Computed values

* Cd1 Cu2 Hf1 Se4 (Aem2, No. 39): SevenNet-0 (machine-learned potential) transverse speed of sound in a polycrystal 1.217 km/s, elastic Debye temperature 139.6 K
* K1 S1 Tl1 (Pnma, No. 62): r²SCAN transverse speed of sound in a polycrystal 1.223 km/s, elastic Debye temperature 130.2 K
* Re1 V1 (Imma, No. 74): r²SCAN transverse speed of sound in a polycrystal 3.271 km/s, elastic Debye temperature 452.2 K
* Pd1 S5 (C2/m, No. 12): r²SCAN (remark: doubtful: it relaxed to a cell whose proportions differ from the given one's by over 8%) transverse speed of sound in a polycrystal 2.096 km/s, elastic Debye temperature 251.7 K
* Co4 Ge6 Mn1 (I-42m, No. 121): r²SCAN transverse speed of sound in a polycrystal 3.092 km/s, elastic Debye temperature 421.8 K
* Al1 K1 Se1 Te1 (P2_1, No. 4): PET-OMat-S (machine-learned potential) transverse speed of sound in a polycrystal 1.771 km/s, elastic Debye temperature 182.7 K
* Mg6 S1 Te5 (P3m1, No. 156): GGA-PBEsol transverse speed of sound in a polycrystal 1.801 km/s, elastic Debye temperature 191.3 K
* chalcopyrite AgAlS2 (I-42d): GGA-PBEsol transverse speed of sound in a polycrystal 2.301 km/s, elastic Debye temperature 281.4 K
* Ni9 Sb2 Zn1 (I4/mmm, No. 139), I4/mmm site ordering, fraction of unlike pairs = 67%: PET-OMat-S (machine-learned potential) transverse speed of sound in a polycrystal 2.786 km/s, elastic Debye temperature 401.3 K
* Ge1 Hf2 O8 Ti1 (Cmmm, No. 65): GGA-PBEsol transverse speed of sound in a polycrystal 3.848 km/s, elastic Debye temperature 572.4 K
* Ag2 As1 Cu1 Se4 (Ama2, No. 40): PET-MAD-S 1.6 (machine-learned potential) transverse speed of sound in a polycrystal 1.248 km/s, elastic Debye temperature 146.1 K
* Fe2CoB2 (P4/mbm): LDA (remark: doubtful: it relaxed to a cell whose proportions differ from the given one's by over 8%) transverse speed of sound in a polycrystal 4.355 km/s, elastic Debye temperature 729.2 K